Simulation summary

* YSc<sub>2</sub>InN<sub>4</sub> [No. 119]: PET-OMat-S (machine-learned potential) lowest zone-center optical phonon frequency (negative if imaginary) 116.9 cm^-1
* Ru<sub>4</sub>PtNi<sub>3</sub> [No. 123]: PET-OMat-S (machine-learned potential) lowest zone-center optical phonon frequency (negative if imaginary) 103.4 cm^-1
* AlB2-type NbB2 [P6/mmm], +2.4% biaxial strain in the (0001) plane, other dimensions held: optB88-vdW lowest zone-center optical phonon frequency (negative if imaginary) 375.8 cm^-1
* RhCu2Al6 [P2/m]: PET-OMAD-S (machine-learned potential) lowest zone-center optical phonon frequency (negative if imaginary) 81.92 cm^-1
* Mg<sub>2</sub>AgCd [No. 225], at 8 GPa: WC lowest zone-center optical phonon frequency (negative if imaginary) 108.9 cm^-1
* AlB<sub>4</sub>N<sub>5</sub> [No. 160]: PET-MAD-S 1.6 (machine-learned potential) lowest zone-center optical phonon frequency (negative if imaginary) 175.4 cm^-1
* InGaAlSb<sub>3</sub> [No. 8]: r²SCAN lowest zone-center optical phonon frequency (negative if imaginary) 50.26 cm^-1
* Cu<sub>6</sub>Hg<sub>3</sub>As<sub>4</sub>S<sub>12</sub> [No. 146], +3% uniaxial strain along [0001], other dimensions held: PBEsol lowest zone-center optical phonon frequency (negative if imaginary) 36.99 cm^-1
* zinc-blende GaAs [F-43m], +0.8% uniaxial strain along [110]: GFN1-xTB (tight binding) lowest zone-center optical phonon frequency (negative if imaginary) 209.7 cm^-1
* ZrTiO4 [F-43m]: PBEsol lowest zone-center optical phonon frequency (negative if imaginary) 35.66 cm^-1, ⟨ε<sub>∞</sub>⟩ 2.809, long-wavelength index of refraction (isotropic average) 1.676, linear birefringence (e-ray index minus o-ray index) 0.000; vs experimental value: ZrTiO4 (Pbcn): refractive index = 2.2 (film, at 500 nm)
* NaAlSi [No. 129], +2.25% biaxial strain in the (001) plane, other dimensions held: PET-OMat-S (machine-learned potential) lowest zone-center optical phonon frequency (negative if imaginary) 110.5 cm^-1
* chalcopyrite MgSiAs<sub>2</sub>: PET-OMat-S (machine-learned potential) lowest zone-center optical phonon frequency (negative if imaginary) 76.55 cm^-1
* InAlNSb [No. 156]: PBEsol lowest zone-center optical phonon frequency (negative if imaginary) 60.66 cm^-1
* tetragonal WO3 [P4/ncc], at 4 GPa: PET-OMat-S (machine-learned potential) lowest zone-center optical phonon frequency (negative if imaginary) -37.91 cm^-1
* HfZrSe<sub>4</sub> [No. 164], +0.75% biaxial strain in the (0001) plane: PET-OMat-S+D3(BJ) (machine-learned potential) lowest zone-center optical phonon frequency (negative if imaginary) 29.02 cm^-1
* InGa<sub>5</sub>As<sub>2</sub>N<sub>8</sub> [No. 111]: MACE-MPA-0 (machine-learned potential) lowest zone-center optical phonon frequency (negative if imaginary) -144.8 cm^-1
* Ti<sub>2</sub>MoPtSi<sub>4</sub> [No. 6]: PET-OMAD-S (machine-learned potential) lowest zone-center optical phonon frequency (negative if imaginary) 83.94 cm^-1
* α-GeTe [R3m], at 6 GPa: PBEsol (remark: doubtful: differences from other cells or methods may come from unequal k-meshes, smearings or other settings) lowest zone-center optical phonon frequency (negative if imaginary) 68.91 cm^-1
* RuCo<sub>2</sub>Si<sub>6</sub> [No. 164]: MACE-MPA-0 (machine-learned potential) lowest zone-center optical phonon frequency (negative if imaginary) 79.84 cm^-1
* Sr<sub>2</sub>FeVO<sub>6</sub> [No. 123]: PET-OMat-S (machine-learned potential) lowest zone-center optical phonon frequency (negative if imaginary) -271.7 cm^-1
* CaPbTi2O6 [Pmm2]: SevenNet-0 (machine-learned potential) lowest zone-center optical phonon frequency (negative if imaginary) 76.29 cm^-1
* ScGaAlN<sub>3</sub> [No. 44]: PBE (remark: doubtful) lowest zone-center optical phonon frequency (negative if imaginary) 120.9 cm^-1
* Sn3STe2 [P-3m1], +2% uniaxial strain along [0001], other dimensions held: PBEsol lowest zone-center optical phonon frequency (negative if imaginary) -28.76 cm^-1
* SnGeO<sub>4</sub> [No. 65], +1.5% shear strain between [010] and [001]: rigid-ion Morse (force field) lowest zone-center optical phonon frequency (negative if imaginary) 164.8 cm^-1
* alpha-B [No. 166], -0.75% uniaxial strain along [1-100]: PBEsol lowest zone-center optical phonon frequency (negative if imaginary) 488.4 cm^-1
* YAgOS [No. 160]: SevenNet-0 (machine-learned potential) lowest zone-center optical phonon frequency (negative if imaginary) 86.21 cm^-1
* Hf2MoCN2 [P3m1]: PET-MAD-S 1.6 (machine-learned potential) lowest zone-center optical phonon frequency (negative if imaginary) 81.19 cm^-1
* Al<sub>2</sub>PSb [No. 156]: PET-OMAD-S+D3(BJ) (machine-learned potential) lowest zone-center optical phonon frequency (negative if imaginary) 62.38 cm^-1
* SrFeO<sub>2</sub> [No. 123]: PET-OMat-S (machine-learned potential) lowest zone-center optical phonon frequency (negative if imaginary) -209.5 cm^-1
* RhPtCo3Al10 [Pm]: MACE-MPA-0 (machine-learned potential) lowest zone-center optical phonon frequency (negative if imaginary) 73.73 cm^-1
* HfWO<sub>5</sub> [No. 6]: PET-OMAD-S (machine-learned potential) lowest zone-center optical phonon frequency (negative if imaginary) -76.60 cm^-1
* Ti<sub>4</sub>C<sub>3</sub>N [No. 221]: GFN1-xTB (tight binding) lowest zone-center optical phonon frequency (negative if imaginary) 226.9 cm^-1